compound; space group; theory; result
InAlSi2Te6; R3; r²SCAN+rVV10, averaged at 300 K; average effective mass of holes 0.53 mₑ
LiZn₂O(BO₃); Pc, No. 7; r²SCAN, averaged at 300 K; average effective mass of holes 1.94 mₑ
MgAgAs-type LuPtSb; -; r²SCAN+rVV10, averaged at 300 K; average effective mass of holes 0.21 mₑ
LaCd₂SbO₆; R3̄, No. 148; r²SCAN, averaged at 300 K; average effective mass of holes 2.84 mₑ
Mg5GeSb2; R-3m; r²SCAN+rVV10, averaged at 300 K; average effective mass of holes 0.30 mₑ
InGaTe2; R3m; a calculation of effective masses (r²SCAN on HSE06+D3's structure, without spin-orbit coupling); "average effective mass of holes 0.21 mₑ; conduction-band density of states effective mass 0.57 mₑ; minimum directional electron effective mass 0.24 mₑ; electron effective mass in the heaviest direction 0.25 mₑ; vertical energy gap from the conduction band edge to the next band up 1.61 eV; hole DOS mass 0.39 mₑ"
LiCa₂Zn₂P₃; P6₃/mmc, No. 194; a calculation of effective masses (r²SCAN on HSE06's structure, without spin-orbit coupling); "average effective mass of holes 0.48 mₑ; conduction-band density of states effective mass 0.55 mₑ; minimum directional electron effective mass 0.15 mₑ; electron effective mass in the heaviest direction 7.41 mₑ; vertical energy gap from the conduction band edge to the next band up 0.03 eV; hole DOS mass 0.77 mₑ"
NaSH; P2₁/m, No. 11; r²SCAN+rVV10, averaged at 300 K; average effective mass of holes 1.33 mₑ
MgZn₂O₃; Cmc2₁, No. 36; a calculation of effective masses (r²SCAN on HSE06's structure, without spin-orbit coupling); "average effective mass of holes 2.94 mₑ; conduction-band density of states effective mass 0.28 mₑ; minimum directional electron effective mass 0.28 mₑ; electron effective mass in the heaviest direction 0.29 mₑ; vertical energy gap from the conduction band edge to the next band up 4.56 eV; hole DOS mass 3.89 mₑ"
Cs2InSbCl6; Fm-3m; a calculation of effective masses (r²SCAN on HSE06's structure, without spin-orbit coupling); "average effective mass of holes 0.13 mₑ; conduction-band density of states effective mass 1.12 mₑ; minimum directional electron effective mass 0.39 mₑ; electron effective mass in the heaviest direction 0.39 mₑ; vertical energy gap from the conduction band edge to the next band up 0.00 eV; hole DOS mass 0.12 mₑ"
ZnSiO₃ ilmenite; -; a calculation of effective masses (r²SCAN on HSE06's structure, without spin-orbit coupling); "average effective mass of holes 3.37 mₑ; conduction-band density of states effective mass 0.37 mₑ; minimum directional electron effective mass 0.32 mₑ; electron effective mass in the heaviest direction 0.41 mₑ; vertical energy gap from the conduction band edge to the next band up 3.27 eV; hole DOS mass 12.87 mₑ"
AlTe; P6₃/mmc, No. 194; r²SCAN, averaged at 300 K; average effective mass of holes 0.39 mₑ
Ba2CdTe3; Pnma; r²SCAN+rVV10, averaged at 300 K; average effective mass of holes 0.94 mₑ
FeGaN₂; I4̄2d, No. 122; r²SCAN, averaged at 300 K; average effective mass of holes 1.56 mₑ
ZrNBr; Pmmn; r²SCAN+D4, averaged at 300 K; average effective mass of holes 0.84 mₑ
BaThS₃; Cmcm, No. 63; a calculation of effective masses (r²SCAN on HSE06's structure, without spin-orbit coupling); "average effective mass of holes 1.95 mₑ; conduction-band density of states effective mass 0.69 mₑ; minimum directional electron effective mass 0.47 mₑ; electron effective mass in the heaviest direction 1.01 mₑ; vertical energy gap from the conduction band edge to the next band up 0.72 eV; hole density-of-states effective mass (r2SCAN) 7.08 mₑ"